DD-PBE0 on HSE06 geometries run on cubic diamond (C), Sn–vacancy pair (Vac_C–Sn_C), 0 charge state, S = 1, nearly D3d (remark: such values missed their lab check; not corrected for spin contamination) finished: zero-field splitting D (spin-spin part only) = 1003 MHz, size of the zero-field splitting E (spin-spin part only) = 0.00 MHz